Computed values

Crystal	Space group	Case	Theory	Result
Au-Ag-In-Ga compound AuAg3In3Ga	Amm2	-	AM05	lowest optical phonon at the zone centre (negative if imaginary) 44.39 cm⁻¹
calcium magnesium arsenide (CaMg2As2)	P-3m1	-	r²SCAN	shear modulus (Hill average) 40.93 GPa; Young's modulus (Hill average) 98.41 GPa; elastic constant C11 114.3 GPa; elastic constant C12 35.81 GPa; elastic constant C13 25.77 GPa
Pd-Ni-Sn compound PdNiSn2	Pmc21	-	SevenNet-l3i5 (machine-learned potential)	lowest optical phonon at the zone centre (negative if imaginary) 54.29 cm⁻¹
yttrium scandium aluminum nitride (YScAlN3)	C2/m	P = 6 GPa	GGA-PBE	lattice constant a 10.57 Å; lattice constant b 3.226 Å; lattice constant c 8.824 Å; density 4.916 g/cm³; mean distance to the nearest neighbour 2.097 Å; shortest distance from Y to its first shell of neighbours 2.298 Å
AgSbSe2	P3m1	-	AM05	volume 29 Å³ per atom
ordered Hf0.25Zr0.75N	Cmmm	-	GGA-PBEsol	density of states within about 0.2 eV of the Fermi level 0.331 states/eV per atom; shear modulus (Hill average) 161.6 GPa; Young's modulus (Hill average) 405.1 GPa; Poisson's ratio (Hill average) 0.254; longitudinal speed of sound in a polycrystal 7.366 km/s; transverse speed of sound in a polycrystal 4.232 km/s
ordered TiGe0.5Si1.5	C2	-	DFT-LDA	volume 14 Å³ per atom
MgB2TiO6	R-3	-	GGA-PBEsol	lattice constant a 4.657 Å; lattice constant c 14.52 Å; density 3.469 g/cm³; mean distance to the nearest neighbour 1.515 Å
magnesium aluminum oxide (Mg3Al2O6)	R3m	-	SevenNet-l3i5 (machine-learned potential)	volume 11 Å³ per atom
B2NP	R3m	(0001) biaxial strain, ε = -1.6%	PET-OMAD-S (machine-learned potential)	energy relative to the unstrained cell 6.568 meV/atom; mean in-plane stress, positive in tension -7.758 GPa
zirconium tantalum carbide (Zr2Ta3C5)	C2/m	+2.25% biaxial strain in (001), no Poisson relaxation	MACE-MPA-0 (machine-learned potential)	energy relative to the unstrained cell 29.22 meV/atom; mean in-plane stress, positive in tension 16.65 GPa
Ti4ZrN5	Immm	-	GGA-PBE	formation energy -1.7 eV per atom